With r²SCAN+rVV10, we obtain for trigonal RbLiRhF6 (P312) (remark: doubtful) a conduction-band effective mass of 7.04 m_0.